Computed values

formula & space group & system & functional & result \\
\hline
PO2 & Fm-3m & - & DFT (PBEsol) & volume per atom 8.8 A^3/atom \\
TaAsCl & - & two-dimensional crystal & DFT (PBE) & min. optical phonon freq. at Γ (imag. as negative) 93.87 cm⁻¹ \\